Task: estimate the r²SCAN result for CdZn4SeTe4 in Imm2.
Answer: hole effective mass (harmonic mean over directions) 0.254 mₑ

Q: What does r²SCAN give for Ba2Cu3AgO4 in C2/m (+2% axial strain in the [010] direction)?
A: The strain energy is 1.626 meV atom⁻¹ and the σ_uniaxial (tensile > 0) is 1.502 GPa.

Q: What does PBEsol give for Ca2Zn3La in P4/mmm?
A: The frequency of the lowest Γ-point optical mode (negative values denote imaginary frequencies) is 70.52 1/cm.

Q: What does r2SCAN+SOC give for InAlPSb in R3m (remark: doubtful: it includes the strain energy of another functional's geometry)?
A: The ΔHf is -0.29 eV/atom.

Task: estimate the LDA result for GeSb2Se2Te2 in R-3m (-1% biaxial strain in the (10-10) plane).
Answer: volume per atom 25.8 Å^3/atom

Task: estimate the rev-vdW-DF2 result for Cu2S3 in Fdd2 (remark: doubtful).
Answer: hole effective mass (harmonic mean over directions) 0.764 mₑ

Q: What does vdW-DF-cx give for Mg2Al2S3Te2 in P-3m1?
A: The volume per atom is 23.8 Å^3/atom.

Q: What does PET-OMat-S (machine-learned potential) give for Sn3Si6C in Imm2 (+3% (001) biaxial strain)?
A: The frequency of the lowest Γ-point optical mode (negative values denote imaginary frequencies) is -137.1 1/cm.